compound  theory  remark  result
Fm-3m MgS(100) grown on I-42d CuGaS2(101), fit 2  r2SCAN+rVV10  -  work of separation per unit area 0.364 J m-2; minimum distance across the interface d_min 2.29 angstrom; interface dipole -0.814 eV
Ru(0001) on Ga2O3(0001) (corundum structure)  r2SCAN+rVV10  this method failed a lab check: a work of adhesion's change between two substrates  interface separation energy 1.65 J m-2; work of adhesion W_ad (at most 2γ_metal) 1.65 J m-2; θ_c 119 °
R-3m Sb(0001) grown on Fm-3m Pd(111), fit 3  r2SCAN+rVV10  -  work of separation per unit area 2.33 J m-2; minimum distance across the interface d_min 2.51 angstrom; work function of Sb minus that of Pd -1.30 eV
Fm-3m TiN(100) grown on F-43m YNiSb(100)  r2SCAN+rVV10  this method failed a lab check: work of separation  work of separation per unit area 1.50 J m-2
Fm-3m Pt(111) grown on Pm-3m MgAg(111), fit 3  r2SCAN+rVV10  -  work of separation per unit area 3.12 J m-2; minimum distance across the interface d_min 2.48 angstrom; work function of Pt minus that of MgAg 2.34 eV
P41212 Ti5Si4(101) grown on F-43m CdTe(110)  r2SCAN+rVV10  this method failed a lab check: work of separation  work of separation per unit area 1.50 J m-2
P-3m1 Nd2O3(0001) grown on P42/mnm SnO2(100)  r2SCAN+rVV10  -  work of separation per unit area 1.44 J m-2; minimum distance across the interface d_min 2.06 angstrom; interface dipole -1.53 eV
P63/mmc SrCuAs(11-20) grown on I4/mmm Sr4As2O(101)  r2SCAN+rVV10  -  work of separation per unit area 0.893 J m-2; minimum distance across the interface d_min 2.35 angstrom; interface dipole 0.927 eV
Fm-3m HoAs(100) on Fm-3m MgO(100)  r2SCAN+rVV10  this method failed a lab check: work of separation  work of separation per unit area 0.783 J m-2
F-43m ScNiSb(100) grown on Pbam PbZrO3(001)  r2SCAN+rVV10  -  work of separation per unit area 1.92 J m-2; minimum distance across the interface d_min 1.86 angstrom; interface dipole 1.33 eV
F-43m SiC(110) grown on C2/m BaBiO3(111)  r2SCAN+rVV10  -  work of separation per unit area 2.37 J m-2; minimum distance across the interface d_min 1.62 angstrom; interface dipole 0.994 eV
Pm-3m ScRh3(111) grown on P42/mnm TiO2(101)  r2SCAN+rVV10  this method failed a lab check: work of separation  work of separation per unit area 2.13 J m-2
P4/mmm MnPt(110) on Fm-3m Au(110), fit 3  r2SCAN+rVV10  -  work of separation per unit area 2.96 J m-2; minimum distance across the interface d_min 2.61 angstrom; work function of MnPt minus that of Au -0.599 eV
Ir(111) on ZnTiO3(10−14) (ilmenite structure)  r2SCAN+rVV10  this method failed a lab check: a work of adhesion's change between two substrates  interface separation energy 1.48 J m-2; work of adhesion W_ad (at most 2γ_metal) 1.48 J m-2; θ_c 119 °
Pm-3m PrMg(100) grown on P4/mmm PdHg(111)  r2SCAN+rVV10  -  work of separation per unit area 3.07 J m-2; minimum distance across the interface d_min 2.71 angstrom; work function of PrMg minus that of PdHg -1.99 eV
Ia-3 Y2O3(110) grown on Fm-3m BaF2(110)  r2SCAN+rVV10  -  work of separation per unit area 0.898 J m-2; minimum distance across the interface d_min 2.26 angstrom; interface dipole 0.609 eV